Calculated properties

| crystal | space group | system | functional | remark | result | lab value |
|---|---|---|---|---|---|---|
| θ-tantalum(III) nitride | - | -1.5% equibiaxial strain in (10-10) | r2SCAN meta-GGA | - | DOS near EF (about ±0.2 eV) 0.023 states/eV per atom; strain energy Es 12.90 meV atom⁻¹; mean in-plane normal stress in the tension-positive convention -13.21 GPa | - |
| Zr2CuAl2 | P4/mbm, No. 127 | - | r2SCAN+rVV10 | - | DOS near EF (about ±0.2 eV) 0.442 states/eV per atom | - |
| Hf2TiSe4Te2 | P3m1, No. 156 | under +4.5% shear between [11-20] and [0001] | r2SCAN+D3(BJ) | - | DOS near EF (about ±0.2 eV) 0.216 states/eV per atom; strain energy Es 1.831 meV atom⁻¹; shear stress 0.497 GPa | - |
| NiAlGe | F-43m, No. 216 | P = 12 GPa | DFT (PBEsol) | - | DOS near EF (about ±0.2 eV) 0.317 states/eV per atom; average Fermi velocity 9.364 10⁵ m/s | - |
| LaZn2GaGe | Imm2, No. 44 | - | DFT (PBEsol) | - | DOS near EF (about ±0.2 eV) 0.283 states/eV per atom; Hill shear modulus 41.13 GPa; E_Hill 105.5 GPa; Drude plasma energy ħω_p averaged over directions 3.333 eV; orientation-averaged ρλ product 27.58 10⁻¹⁶ Ω m²; νH 0.283 | - |
| BaLaTe2 | R-3m, No. 166 | biaxially strained by +2% in the (0001) plane, cell otherwise fixed | vdW-DF-cx | - | DOS near EF (about ±0.2 eV) 0.523 states/eV per atom; average Fermi velocity 5.052 10⁵ m/s; strain energy Es 9.157 meV atom⁻¹; mean in-plane normal stress in the tension-positive convention 1.871 GPa | - |
| elemental manganese (Mn) | R-3m, No. 166 | biaxially strained by +2% in the (0001) plane, cell otherwise fixed | MS-B86bl | - | DOS near EF (about ±0.2 eV) 1.366 states/eV per atom; average Fermi velocity 2.772 10⁵ m/s; strain energy Es 14.26 meV atom⁻¹; mean in-plane normal stress in the tension-positive convention 12.92 GPa | - |
| Ga2At3 | I4_1/amd, No. 141 | -1.5% equibiaxial strain in (110) | SCAN+rVV10 | doubtful | DOS near EF (about ±0.2 eV) 0.124 states/eV per atom | - |
| CsAgAsCl6 | C2, No. 5 | under uniaxial strain of -0.5% in the [001] direction | WC | doubtful: the average over energy may be far from the value at the Fermi level itself, and can even change the other way | DOS near EF (about ±0.2 eV) 0.575 states/eV per atom | - |
| Cu7Al | Fm-3m | - | rMS-RPBEl | - | DOS near EF (about ±0.2 eV) 0.265 states/eV per atom | - |
| LaCu3B | Pm-3m, No. 221 | fixed LaRh3B cell | WC | - | DOS near EF (about ±0.2 eV) 0.562 states/eV per atom | - |
| TiZnAl | P-6m2, No. 187 | fixed TiZnGa cell | MS2 | - | DOS near EF (about ±0.2 eV) 0.422 states/eV per atom; average Fermi velocity 3.769 10⁵ m/s | - |
| MnCo2Sn | Fm-3m | +2.25% shear strain between [110] and [001] | r2SCAN+rVV10 | - | DOS near EF (about ±0.2 eV) 0.410 states/eV per atom; average Fermi velocity 5.004 10⁵ m/s; spin polarization P close to the Fermi level 24.84 %; largest atomic spin magnetic moment 3.433 μB; strain energy Es 2.565 meV atom⁻¹; shear stress 2.855 GPa | unstrained MnCo2Sn (L2_1, Fm-3m): ordered moment = 4 μB (for Mn) |
| Sr2Pd | I4/mmm, No. 139 | - | HSE06 hybrid DFT | doubtful | DOS near EF (about ±0.2 eV) 0.523 states/eV per atom; average Fermi velocity 4.951 10⁵ m/s | - |
| Ta2NbGe2 | P4/mbm, No. 127 | - | r2SCAN meta-GGA | - | DOS near EF (about ±0.2 eV) 0.512 states/eV per atom; Hill shear modulus 94.22 GPa; E_Hill 244.0 GPa; C11 292.1 GPa; C12 163.8 GPa; C13 146.3 GPa | - |
| MoFe3Si2 | P4/mmm | +0.8% uniaxial strain along [001] | DFT-LDA | - | DOS near EF (about ±0.2 eV) 0.579 states/eV per atom; strain energy Es 0.726 meV atom⁻¹; applied uniaxial stress (σ > 0 for tension) 2.533 GPa | - |